DFT results

formula	symmetry	case	functional	remark	result
wurtzite aluminium nitride	P6₃mc, no. 186	H interstitial complexed with the H interstitial (Hᵢ–Hᵢ)	HSE06	-	metastable ε(+1/+2) − Ev 4.39 eV; metastable Ec − ε(+1/+2) 1.21 eV; metastable ε(0/+1) − Ev 0.20 eV; metastable Ec − ε(0/+1) 5.40 eV; metastable ε(-1/0) − Ev 5.56 eV; metastable Ec − ε(-1/0) 0.04 eV
rutile titania	-	Nb incorporated on the Ti sublattice complexed with a vacant O site (Nb_Ti–Va_O)	HSE06	sensitive to the host's soft mode	complex binding energy (Fermi level at the host's own trapped electron's level, positive if bound) -0.31 eV; complex binding energy (neutral pair from neutral constituents, positive if bound) -0.31 eV
BN	-	As migration by the interstitial mechanism, zinc-blende, charge +5	r2SCAN	In r2SCAN a form with the displaced host atom further from the guest, or the host further rearranged, lies up to 1.0 eV below the lowest compact form; this method missed its lab check	Em (3D) 7.20 eV
LiSm2OsO6	P21/c	(010) surface, ending in O over O	r2SCAN	-	outward displacement of the outermost O atoms relative to the slab centre -0.15 Å
cubic cerium(IV) oxide	-	Mo interstitial (Moᵢ)	r2SCAN with HSE06 band edges	further charges may be stable	ε(+4/+6) − Ev 1.14 eV; Ec − ε(+4/+6) 2.38 eV; ε(+3/+4) − Ev 1.73 eV; Ec − ε(+3/+4) 1.78 eV; ε(+2/+3) − Ev 1.75 eV; Ec − ε(+2/+3) 1.77 eV
AlICl₆	P2₁, no. 4	O incorporated on the Cl sublattice (O_Cl), crystallographic site 2a located at 0.19, 0.81, 0.95	r2SCAN+rVV10 with HSE06 band edges	-	number of unpaired electrons in the +1 charge state 0.00; number of unpaired electrons in the 0 charge state 1; number of unpaired electrons in the -1 charge state 0.00
baddeleyite-type hafnium dioxide	-	Mg incorporated on the Hf sublattice complexed with S incorporated on the O sublattice (Mg_Hf–S_O)	r2SCAN	-	complex binding energy ((Mg_Hf-S_O)[+2] from Mg_Hf[-2] + S_O[+4], positive if bound) 4.09 eV; complex binding energy ((Mg_Hf-S_O)[0] from Mg_Hf[-2] + S_O[+2], positive if bound) 2.00 eV; complex binding energy ((Mg_Hf-S_O)[-2] from Mg_Hf[-2] + S_O[0], positive if bound) 0.92 eV
Mn₃P	I4̄, no. 82	single Mn ↔ P site swap, charge: 0	r2SCAN	-	energy cost of swapping two nearby atoms 2.17 eV
AgHfO(PO₄)	C2/c, no. 15	(100) face, top layer O, then O and AgHfOP	r2SCAN	-	surface formation energy 0.67 J/m²
Hf₄TiN₅	I4/m, no. 87	(310) face, top layer Hf₄TiN₅, then Hf₄TiN₅	r2SCAN	-	surface formation energy 1.62 J/m²
LiInW2O8	C2/c	(110) surface, ending in O over O	r2SCAN	-	outward displacement of the outermost O atoms relative to the slab centre 0.04 Å
quartz (silicon dioxide)	P3₂21, no. 154	C incorporated on the O sublattice complexed with the Li interstitial (C_O–Liᵢ)	HSE06	C_O–Li_i(+1) is lower with its parts further apart	total magnetic moment in charge state +1 2 μ_B
manganese(II) carbodiimide	R3̄m, no. 166	(011̄2) face, top layer N, then MnC	r2SCAN	-	outward displacement of the outermost N atoms relative to the slab centre -0.16 Å
Nb₃Cr₃N	Fd3̄m, no. 227	arsenic dissolved at low concentration	r2SCAN	it replaces Cr; with a chemical potential of 0.0 eV for the replaced atom	solution enthalpy referenced to the pure solute element -1.68 eV
V₆CS₂	C2/m, no. 12	neutral vacant S site (Va_S), sulfur chemical potential at its upper limit	r2SCAN	-	unrelaxed formation energy E_f 3.22 eV; change in total magnetic moment 0.0 μ_B
Sc₃Ru₃As₂P	P6̄2m, no. 189	(101̄0) face, top layer Sc, then As	r2SCAN	-	vacuum work function 3.75 eV